According to r²SCAN molecular dynamics, the O primary knock-on atom (PKA) in HfO₂ (hafnium dioxide) (monoclinic P2_1/c baddeleyite structure with a < b < c and β = 99°, CN = 3 (Hf), 192-atom cell, 0 K, knock-on direction [-0.48 0.21 1], 46° off aiming at a bonded neighbour, line of flight 1.1 Å from the O atom 2.5 Å in front) has a highest kinetic energy reached by any atom except the primary knock-on atom after a recoil of 35.7 eV of 4.8 eV, a highest kinetic energy reached by any atom except the primary knock-on atom after a recoil of 42.8 eV of 7.6 eV, a highest kinetic energy reached by any atom except the primary knock-on atom after a recoil of 51.4 eV of 10.8 eV, a highest kinetic energy reached by any atom except the primary knock-on atom after a recoil of 61.6 eV of 13.3 eV and a highest kinetic energy reached by any atom except the primary knock-on atom after a recoil of 74 eV of 14.4 eV.
According to r²SCAN molecular dynamics, the B primary knock-on atom (PKA) in BN (boron nitride) (F4̄3m) ([0.34 0.92 -1] knock-on in a 184-atom cell at 0 K, 4-fold coordinated by N, launched 49° from the vector to a bonded neighbour, initial line of flight passing 0.6 Å from the B atom 2.5 Å ahead) has a highest kinetic energy reached by any atom except the primary knock-on atom after a recoil of 11.9 eV of 1.6 eV, a highest kinetic energy reached by any atom except the primary knock-on atom after a recoil of 14.3 eV of 1.7 eV, a highest kinetic energy reached by any atom except the primary knock-on atom after a recoil of 17.2 eV of 2.4 eV, a highest kinetic energy reached by any atom except the primary knock-on atom after a recoil of 20.6 eV of 3.1 eV, a highest kinetic energy reached by any atom except the primary knock-on atom after a recoil of 22.6 eV of 3.3 eV and a highest kinetic energy reached by any atom except the primary knock-on atom after a recoil of 24.8 eV of 2.4 eV.
At the r²SCAN molecular dynamics level, the O primary knock-on atom (PKA) in InGaZnO₄ (indium gallium zinc oxide) (layered, ordered Ga/Zn sites, lattice constants b < a < c, 3 In + 1 Zn neighbours, 182 atoms, T = 0 K, PKA direction ≈3° from [100], 60° from the nearest bond direction, impact parameter 0.9 Å on the In atom 3.9 Å along the path) shows a highest kinetic energy reached by any atom except the primary knock-on atom after a recoil of 11.9 eV of 0.7 eV, a highest kinetic energy reached by any atom except the primary knock-on atom after a recoil of 13.1 eV of 0.8 eV and a highest kinetic energy reached by any atom except the primary knock-on atom after a recoil of 14.3 eV of 1.0 eV.